Simulation summary

* cubic Cd3BeS4 (P-43m, No. 215), vacant Cd site: r2SCAN with HSE06 band edges (remark: further charges may be stable) (4+/2+) charge transition level above the VBM 0.13 eV, (4+/2+) charge transition level below the CBM 2.63 eV, (-/2-) charge transition level above the VBM 1.39 eV, (-/2-) charge transition level below the CBM 1.37 eV
* MgZn2-type BaMg2(10-11) slab, a half layer of Mg termination above Mg and Ba: r2SCAN meta-GGA surface energy 0.6 J/m²
* tetragonal In2TeSe2 (I41md, No. 109), neutral vacant Se site, Se-rich: r2SCAN+rVV10 unrelaxed formation energy E_f 2.94 eV, total magnetic moment change ΔM 0.0 Bohr magnetons
* orthorhombic Mn5Ir(010) slab (Cmmm, No. 65), 2 Mn termination above MnIr: r2SCAN meta-GGA atom-projected moment m of the Mn atoms closest to the surface 4.04 Bohr magnetons
* monoclinic Ca2Zn2Bi3(001) slab (C2/m, No. 12), Ca termination above Bi: r2SCAN+rVV10 surface relaxation Δz of the outer Ca atoms (relative to the slab center, outward positive) -0.29 Å
* α-GeS, substitutional Al impurity at the Ge site: r2SCAN+rVV10 with HSE06 band edges (+/0) charge transition level above the VBM 0.79 eV, (+/0) charge transition level below the CBM 0.90 eV, (0/-) charge transition level above the VBM 0.96 eV, (0/-) charge transition level below the CBM 0.73 eV
* La2YHfAs4 (P2/m), (111) surface, ending in As over La2YHfAs2: r2SCAN+rVV10 WF 3.4 eV
* CdI2-type HfS2, substitutional Al impurity at the Hf site: r2SCAN+rVV10 with HSE06 band edges (remark: further charges may be stable) zero-phonon line (ZPL) for electron capture at q = 0 1.67 eV, relaxation energy E_rel (electron capture, initial charge 0) 0.64 eV, average vibrational quantum for electron capture by a centre of charge 0 28 meV, Huang–Rhys factor (lower bound) for electron capture in the 0 charge state 23.2, classical electron capture barrier ΔEb (initial charge 0) 0.41 eV, photoluminescence peak energy for radiative recombination of a conduction-band electron with the defect in charge state 0 1.03 eV
* dolomite-type SrSn(BO3)2(10-14) slab, O termination above O and B, from the bulk band edges: HSE06 hybrid DFT ionization potential 7.9 eV
* monoclinic Ge(SeO3)2(011) slab (P21/c, No. 14), O termination above Se and O: r2SCAN meta-GGA position of filled surface states above the valence band edge 0.58 eV, offset of the empty surface band minimum below the bulk CBM 0.64 eV, average surface stress (fxx + fyy)/2 (positive in tension) 1.3 N/m
* ScInTe3 (Cmc21), Mg on Sc's site: r2SCAN+rVV10 with HSE06 band edges (0/-) charge transition level above the VBM 0.03 eV, (0/-) charge transition level below the CBM 1.13 eV
* orthorhombic BaAu2P4(001) slab (Fddd, No. 70), a half layer of Ba termination above 2 P: r2SCAN meta-GGA surface relaxation Δz of the outer Ba atoms (relative to the slab center, outward positive) -0.69 Å